Calculated properties

[DFT (r2SCAN)] Nb6Si3S3Te2Se (P31m): calculated band gap = 0.0 eV
[DFT (PBEsol)] ordered ZnS₀.₄Te₀.₆ (I4̄m2): calculated band gap = 1.1 eV
[hybrid DFT (HSE06)] GaAl5SbAs5 (Pmm2): calculated band gap = 1.7 eV
[PBEsol+D3] InAl₂Sb₃ (C2): calculated band gap = 0.8 eV
[DFT (PBEsol)] Zr₂CoGa (P2₁/m), (010) facet, t_film = 11.3 Å: calculated band gap = 0.0 eV
[DFT (PBEsol)] HfMoO₄ (Cmmm): calculated band gap = 0.0 eV
[PBEsol+DMFT] RhPtO₂ (R3̄m): calculated band gap = 0.0 eV
[HSE06+D3(BJ)] HfNbS₂Te₂ (P2/m), 2D slab, 1L: calculated band gap = 0.0 eV